Sc3S4 [C2/m, #12] | DFT-r2SCAN | formation energy -2.3 eV/atom
V2AgCu [P4mm, #99] | SOGGA11 | formation energy 0.2 eV/atom
MoPt2-type CrNi2 [Immm, #71] | DFT (LDA) (remark: doubtful: it includes the strain energy of another functional's geometry) | formation energy 0.0 eV/atom
HfTiNbGe [P4mm] | RPA@r2SCAN | formation energy -0.3 eV/atom
Au9CdIn2 [P-3m1, #164] | MACE-MPA-0 (machine-learned potential) | formation energy -0.1 eV/atom
ordered Ti0.5Hf0.5 [P4/mmm, #123] | DFT-HSE06 (remark: doubtful: it includes the strain energy of another functional's geometry) | formation energy 0.3 eV/atom
Mg2V2IBr7 [Cm] | DFT-r2SCAN (remark: not the ground state; doubtful: it includes the strain energy of another functional's geometry) | formation energy -1.6 eV/atom
ZrTaTi2Si4 [Pm, #6] | r2SCAN+SOC | formation energy -0.7 eV/atom
ordered Ba2.5Sr0.5BPO3 [P-6m2, #187] | r2SCAN+D3(BJ) | formation energy -2.5 eV/atom
NaYSSe [R3m, #160] | DFT-r2SCAN | formation energy -2.1 eV/atom
CaLaAg2As2 [P-3m1] | optB88-vdW | formation energy -0.8 eV/atom
Hg4At3Br5 [Cm, #8] | optB88-vdW (remark: doubtful: it includes the strain energy of another functional's geometry) | formation energy -0.5 eV/atom
CdGeBr6 [R-3] | SevenNet-l3i5 (machine-learned potential) | formation energy -0.6 eV/atom
Mn3SnGe2 [P6/mmm, #191] | DFT-HSE06 (remark: doubtful: it includes the strain energy of another functional's geometry) | formation energy 0.2 eV/atom
PdIr2Si2 [P-3m1, #164] | r2SCAN+rVV10 | formation energy -0.6 eV/atom
CaAuPtGe2 [I-4m2, #119] | DFT-r2SCAN | formation energy -0.6 eV/atom
ordered Ba0.5Sr0.5ZnSi0.5Sn0.5 [P3m1, #156] | vdW-DF2 | formation energy -0.5 eV/atom
AlGaP2O8 [C2] | DFT-r2SCAN | formation energy -2.6 eV/atom
BaSb2As2O11 [R-3m, #166] | DFT-HSE06 | formation energy -1.5 eV/atom
OsB2 [P63/mmc, #194] | rev-vdW-DF2 (remark: doubtful: it includes the strain energy of another functional's geometry) | formation energy -0.2 eV/atom
Re2SSeTe2 [P3m1] | rVV10 | formation energy 0.1 eV/atom
TaNi5Al4 [P4/mmm] | DFT-PBEsol | formation energy -0.6 eV/atom
Ba2Zn4AlGaCd2 [Amm2] | DFT-HSE06 | formation energy -0.2 eV/atom
ordered Na2AgP0.5Sb0.5 [Amm2, #38] | MS1 (remark: doubtful: it includes the strain energy of another functional's geometry) | formation energy -0.4 eV/atom
LiSr2CuO4 [P4/mmm, #123] | SevenNet-l3i5 (machine-learned potential) | formation energy -2.0 eV/atom
Sc2AsTe [R-3m] | AM05 | formation energy -1.4 eV/atom
TaRhNi2 [I4/mmm] | DFT (LDA) (remark: doubtful: it includes the strain energy of another functional's geometry) | formation energy -0.4 eV/atom
ordered Ta0.5Nb0.5As2 [Cm, #8] | WC | formation energy -0.6 eV/atom
PbZn3Te4 [P-43m, #215] | BLYP | formation energy -0.4 eV/atom
ordered VMo0.5W0.5O5 [P-4, #81] | DFT (LDA) (remark: not the ground state; doubtful: it includes the strain energy of another functional's geometry) | formation energy -2.4 eV/atom
Mg3ZrSc2Pd6 [Immm, #71] | DFT-HSE06 | formation energy -0.9 eV/atom
SrYPtGa [Amm2, #38] | r2SCAN+SOC | formation energy -0.8 eV/atom